O_i in low-density a-InGaZnO4 (ρ = 5.53 g/cm³), at a site where it rests at charge 0 as a peroxide ion, with O bonded to Ga at 1.86 Å, and O bonded to Zn at 2.12 Å, Zn at 2.14 Å, In at 2.22 Å | DFT-HSE06 (remark: a learned potential made the glass; not checked against measurements, and a related check on crystals missed; a single hole may be bound too weakly; one site in one model) | acceptor level (-/0) below Ec: -0.01 eV | double acceptor level (2-/-) below Ec: 1.34 eV | acceptor level (-/0) above Ev: 2.62 eV | double acceptor level (2-/-) above Ev: 1.27 eV
oxygen vacancy in 2:3:1 amorphous In-Ga-Zn oxide (In:Ga:Zn cation ratio), number of atoms: 174, sample index: 7 | DFT-r2SCAN (remark: a learned potential made the glass; not checked against measurements; the RPA puts such levels lower in energy) | (+2/0) charge transition level below the conduction band minimum, between the most stable site of each charge state: -0.46 eV
N on O's site in amorphous In-Ga-Zn oxide (In:Ga:Zn = 1:3:2), at an O site originally bonded to Ga at 1.85 Å, In at 2.09 Å, In at 2.09 Å | DD-PBE0 (remark: a learned potential made the glass; not checked against measurements, and a related check on crystals missed; one site in one model) | transition level (-/+) below Ec: 1.16 eV | transition level (-/+) above Ev: 2.92 eV
F_O in amorphous In-Ga oxide (In:Ga = 1:5), on a threefold-coordinated O site with Ga (1.85, 1.86 Å) and In (2.18 Å) neighbors in the pristine host | DD-PBE0 (remark: a learned potential made the glass; not checked against measurements; one site in one model) | transition level (-/+) below Ec: 0.10 eV